Crystal; Case; Theory; Remark; Result
free-standing α-Al₂O₃(0001) thin film (corundum, R-3c, 8 cation layers); indexed with a = 4.8 Å, b = 4.8 Å, c = 13.0 Å, 1 × (3 O → 2 N) per face per 20 Å² cell; r2SCAN+rVV10; "not checked against measurements; it may have no barrier to the lower form; only metastable"; "mean bond length of N bound to 4 cations (inside the film) 1.88 Å; mean Bader charge of N bound to 4 cations (inside the film) -2.35 e; mean bond length of N bound to 5 cations (inside the film) 1.94 Å; mean Bader charge of N bound to 5 cations (inside the film) -2.40 e"
unsupported (100) nanosheet comprising 6 cationic layers of orthorhombic Pca21-Hf₀.₅Zr₀.₅O₂; polar axis c, Hf and Zr in alternate planes, with 1 × (3 O replaced by 2 N) on each face per 26 Å² cell; r2SCAN+rVV10; not checked against measurements; "mean bond length of N bound to 4 cations (inside the film) 2.04 Å; mean Bader charge of N bound to 4 cations (inside the film) -1.60 e"
freestanding GaN thin film with (110) surfaces and 10 cation layers derived from the Fm-3m rocksalt structure; unpassivated; r2SCAN+rVV10; "not checked against measurements; it may have no barrier to the lower form; only metastable"; "mean cation–N bond length for 4-coordinate N at the surface 2.04 Å; average Bader charge of 4-fold coordinated surface N -1.46 e"
a free-standing (112) film of 8 cation layers cut from tetragonal (P42/nmc) HfO2; indexed on a 3.6 × 3.6 × 5.2 Å cell, with 3 × (O replaced by NH) on each face per 36 Å² cell; r2SCAN+rVV10; not checked against measurements; "mean bond length of N bound to 4 cations (inside the film) 2.15 Å; mean Bader charge of N bound to 4 cations (inside the film) -1.69 e"
unsupported (010) nanosheet comprising 6 cationic layers of orthorhombic Pca21-ZrO₂; polar axis: c, substitution: 3 O → 2 N, substitutions per face per cell: 1, cell area: 27 Å²; r2SCAN+rVV10; not checked against measurements; "mean bond length of N bound to 4 cations (inside the film) 2.09 Å; mean Bader charge of N bound to 4 cations (inside the film) -1.56 e"
free-standing wz-AlN(0001) (bulk space group P6_3mc, thickness of 4 cation layers); 2×2 in-plane supercell, A = 33 Å², 3 OH⁻ added to the positive termination and an equal number of H⁺ to the negative one; r2SCAN+rVV10; not checked against measurements; "mean cation–N bond length for 4-coordinate N on the positively polarized surface 1.95 Å; average q_Bader of N bound to 4 cations (P+ face) -2.34 e; average cation–NH bond length for 3-fold coordinated NH on the positive polar surface 1.97 Å; mean net charge from Bader analysis of NH with 3 cation neighbours on the polarisation's positive face -1.59 e; mean cation–O bond length for 3-coordinate O on the positively polarized surface 1.92 Å; average q_Bader of O bound to 3 cations (P+ face) -1.69 e"